DFT results

PBEsol predicts that O on S's site next to Se on S's site in 2H-MoS2 in P63/mmc (2H polytype, at the measured lattice, charge 0, C1 symmetry) has a ⟨d(O–Mo)⟩ over 3 Mo neighbors of the defect O of 2.058 Å.